Computed values

Task: estimate the hybrid DFT (HSE06) result for a pair made of a Cd-for-In substitution and a S-for-P substitution in zinc-blende InP.
Answer: binding energy (positive if they attract) (Cd_In(-1) + S_P(+1) → Cd_In–S_P(0)) 0.53 eV

Q: What does r2SCAN with HSE06 band edges give for a Si-for-N substitution in rock-salt ScN [Fm-3m, no. 225] (defect formation energy minimized over growth conditions) (remark: further charges may be stable)?
A: The formation energy with Fermi level at valence band top (charge +1) is 4.79 eV, the formation energy with Fermi level at valence band top (charge 0) is 5.43 eV and the formation energy with Fermi level at valence band top (charge -1) is 6.30 eV.

Task: estimate the DFT (r2SCAN) result for the (110) surface plane of BaLa₄Cu₄FeO₁₃ [P4/m, no. 83] (terminated by BaFeO over O).
Answer: work function 2.0 eV

Q: What does hybrid DFT (HSE06) give for a Li-for-Sr substitution in ordered Sr₀.₅Ca₁.₅Ge [Pmc2₁, no. 26]?
A: The transition level above valence band (0/-1) is 0.01 eV and the transition level below conduction band (0/-1) is 0.81 eV.

Task: estimate the DFT (r2SCAN) result for the (10-11) surface plane of ZnMn₄O₈ [R-3m, no. 166] (terminated by O over O and ZnMn₂ and, on the other side, terminated by 2 O over 2 Mn).
Answer: mean surface energy 0.99 J/m² and mean tensile surface stress averaged over directions 2.1 N/m

Q: What does DFT (r2SCAN) give for a random alloy of BAs₀.₉₂₃N₀.₀₇₇ [F-43m, no. 216]?
A: The mixing energy is 131.2 meV/atom, the interaction parameter is 3.696 eV per shared site, the density is 5.14 g/cm³ and the volume above Vegard's law is 1.3 %.

Task: estimate the DFT (r2SCAN) result for the (001) surface plane of YCo₂AsN [Cmcm, no. 63] (terminated by YAs over Co).
Answer: work function 3.6 eV

Q: What does r2SCAN+U give for the (100) surface plane of åkermanite-type Sr₂CoSi₂O₇ (terminated by O over Sr, from the bulk band edges)?
A: The electron affinity is 2.2 eV.